With PBE, we obtain for Fe6Co6PtNi [P4mm, tetragonal] (+3% [100] uniaxial strain) a magnetic moment per atom of 2.01 μB per atom.
With PBE, we obtain for SrPbSn2O6 [Pmm2, orthorhombic] (remark: doubtful) an orientationally averaged effective hole mass (harmonic average) of 1.727 m_e.
Calculations on Ti2Si3C3Sn2 [R3m, rhombohedral] with r2SCAN yield a magnetic moment per atom of 0.11 μB per atom.
With r²SCAN+rVV10, we obtain for HfZrMn4 [P63mc, hexagonal] (without spin polarization) an electronic density of states near the Fermi level (within about 0.4 eV) of 1.219 states/eV per atom.
Calculations on In2Al5BN8 [P3m1] (at 3 GPa) with HSE06@PBE yield a computed smallest direct gap of 2.109 eV.
Calculations on Ca2PbSn5 [Pmmm, orthorhombic] ([100]–[001] shear strain: +4.5%) with r2SCAN yield a computed bandgap energy of 0.00 eV.
With PBEsol, we obtain for zinc blende ZnS [F-43m, cubic] ([001]–[110] shear strain: +2.25%) a lowest Γ-point phonon frequency excluding acoustic modes (imaginary reported as negative) of 277.7 cm^-1, an ε∞ (isotropic average) of 6.068 and a direction-averaged n(0) of 2.463. Experiment gives unstrained ZnS (cubic, F-43m) a refractive index of 2.35 (at 633 nm, bulk). Experiment gives unstrained ZnS (zincblende, F-43m) an electronic permittivity of 5.
Calculations on FePdAs2Se2 [P21, monoclinic] (pressure: 2.5 GPa) with PBEsol yield an average volume per atom of 16.4 Å3/atom.